[GGA-PBEsol] NiLa₃Si₃ (Imm2), (010) facet, 4.3 Å thin film: E_surf = 1.32 J m-2
[PET-OMAD-S (machine-learned potential)] GaSrBa₂ (P4/mmm), (110) facet, 14.5 Å thin film: E_surf = 0.32 J m-2